First-principles data

Within r2SCAN meta-GGA, Mn2Fe3Pd3 [R-3m] (remark: not the ground state) is found to have an E_f of -0.07 eV per atom.

Within rSCAN, monoclinic Ge4Se3Te [Pm] (uniaxial strain ε = -1.6% along [010]) (remark: doubtful) is found to have an electron effective mass of 0.28 m0.

Within PET-OMat-S (machine-learned potential), tetragonal diiron carbide [I4/mcm] (at p = 12 GPa) is found to have a volume per atom of 8.3 Å³ per atom.

triclinic Sn4Ge10SiC [P1] was studied in r2SCAN meta-GGA, where its largest C–ligand distance in the first coordination shell equals 2.275 Å.